Formula; Symmetry; Functional; Remark; Result
intermetallic HfCo₂In; Fm3̄m; PBEsol+SOC; -; "DOS near EF (about ±0.2 eV) 0.432 states/eV per atom; max. atomic spin moment ms 0.613 μB; largest absolute orbital contribution to an atom's magnetic moment 0.034 μB"
intermetallic YMn₂Pb₂; I4/mmm; BEEF-vdW; not the ground state; "DOS near EF (about ±0.2 eV) 0.923 states/eV per atom; spin polarisation in the vicinity of the Fermi level -55.12 %; max. atomic spin moment ms 3.769 μB"